The molybdenum–aluminum complex (Mo_In–Al_In) in cubic indium oxide (charge +1, spin 1, on the In site with 6 O at a mean 2.18 Å and the In site with 6 O at a mean 2.19 Å, about C1 symmetry, nucleus: In with 6 O at 2.16 to 2.28 Å, 3.38 Å from the atom with the most spin) was studied in PBEsol on HSE06 geometries (remark: not a gapped ground state in this method; the isotropic part lacks core polarization), where its isotropic part of the ¹¹⁵In hyperfine interaction equals 225 MHz and its ¹¹⁵In dipolar hyperfine coupling T (A∥ = A_iso + 2T) equals 1.95 MHz.
Within DD-PBE0 on HSE06 geometries, P on In's site next to P on In's site in zinc-blende InP (F-43m) (charge +1, spin 1/2, about C1 symmetry, nucleus: In with 4 P at 2.54 to 2.67 Å, 2.55 Å from the atom with the most spin) (remark: this charge is never the stable one; the isotropic part lacks core polarization) is found to have an isotropic part of the ¹¹⁵In hyperfine interaction of 200 MHz and a ¹¹⁵In dipolar hyperfine coupling T (A∥ = A_iso + 2T) of 10.3 MHz.